According to DFT (r2SCAN), Ti2Gd2O7 pyrochlore(110) surface (terminated by a half layer of GdTi over 2 O) has a surface energy σ of 1.0 J m-2. According to r²SCAN+rVV10, the (100) surface of La6As3PS2 (C2/m) (ending in La2AsS over La2AsP) has a surface energy σ of 0.8 J m-2. At the DFT (r2SCAN) level, the (11-20) surface of rhombohedral strontium zinc platinum oxide (Sr3ZnPtO6) (R-3c) (terminated by 2 Sr over 2 O) shows a surface energy σ of 1.0 J m-2. At the DFT (r2SCAN) level, the (100) surface of BaGe2P2 (P42mc) (ending in half a plane of Ba over Ge) shows a surface energy σ of 0.7 J m-2. At the DFT (r2SCAN) level, the (111) surface of cubic cobalt indium nitride (Co3InN) (Pm-3m) (terminated by a half layer of N over Co3In) shows a surface energy σ of 1.5 J m-2. At the DFT (r2SCAN) level, trigonal KNaTeO3·3H2O(10-10) surface (P31c) (terminated by 2 O over H) shows a surface energy σ of 0.3 J m-2. According to DFT (r2SCAN), monoclinic Nb2SrO6(001) surface (terminated by 2 O over Sr) has a surface energy σ of 1.2 J m-2. At the DFT (r2SCAN) level, the (110) surface of Mo5Ge3 (I4/mcm) (ending in half a plane of Ge over 2 Mo) shows a surface energy σ of 1.7 J m-2. At the DFT (r2SCAN) level, the (010) surface of SrYBS4 (P21/m) (ending in S over SrYBS2) shows a surface energy σ of 0.5 J m-2. According to DFT (r2SCAN), trigonal RhMgTeO6(10-10) surface (P-31c) (terminated by TeO2 (out of RhTeO4) over RhO2 (out of RhTeO4) and Mg2O4) has a surface energy σ of 1.4 J m-2. At the DFT (r2SCAN) level, the (01-11) surface of trigonal barium strontium niobium oxide (Ba3SrNb2O9) (P-3m1) (terminated by a half layer of BaO over Ba) shows a surface energy σ of 0.8 J m-2. According to DFT (r2SCAN), the (013) surface of orthorhombic strontium aluminum silicide (Sr3Al2Si2) (Immm) (terminated by Sr over Al) has a surface energy σ of 0.9 J m-2. According to DFT (r2SCAN), the (100) surface of orthorhombic bismuth tantalum oxide (BiTaO4) (Pnna) (terminated by 2 O over TaO2) has a surface energy σ of 0.8 J m-2. According to DFT (r2SCAN), the (001) surface of monoclinic potassium thallium oxide (KTlO) (C2/m) (terminated by K over O) has a surface energy σ of 0.3 J m-2. According to DFT (r2SCAN), high-pressure cubic PdF2(100) surface (terminated by F over Pd) has a surface energy σ of 0.8 J m-2. At the DFT (r2SCAN) level, the (20-1) surface of Y3IrGa3 (C2/m) (ending in Y over Y and Ga) shows a surface energy σ of 0.9 J m-2. According to DFT (r2SCAN), the (001) surface of tetragonal lanthanum ruthenium arsenide (LaRu2As2) (I4/mmm) (terminated by a half layer of La over As) has a surface energy σ of 0.8 J m-2. According to DFT (r2SCAN), triclinic CuPO3F(011) surface (P-1) (terminated by F over O) has a surface energy σ of 0.1 J m-2. According to DFT (r2SCAN), the (11-1) surface of monoclinic lead molybdenum oxide (Pb2MoO5) (C2/m) (terminated by Pb over O) has a surface energy σ of 0.3 J m-2. At the DFT (r2SCAN) level, the (100) surface of tetragonal strontium cobalt nitride (Sr5Co2N4) (P4/ncc) (terminated by a half layer of Sr over SrN) shows a surface energy σ of 0.7 J m-2. At the DFT (r2SCAN) level, β-Be3N2(11-20) surface (terminated by Be3N2 over Be3N2) shows a surface energy σ of 1.8 J m-2. At the DFT (r2SCAN) level, the (010) surface of orthorhombic lithium tantalum oxide (LiTaO3) (Pnma) (terminated by a half layer of Li over O) shows a surface energy σ of 0.6 J m-2. At the DFT (r2SCAN) level, rhombohedral CdBa2B6O12(0001) surface (R-3) (terminated by Ba over 3 O) shows a surface energy σ of 0.5 J m-2. According to DFT (r2SCAN), the (010) surface of orthorhombic yttrium nickel silicide (YNi2Si) (Pnma) (terminated by Ni over YSi) has a surface energy σ of 1.7 J m-2.